Simulation summary

r2SCAN meta-GGA run on M'-type YTaO4 finished: mean distance from Y to its 8 nearest neighbours = 2.373 Å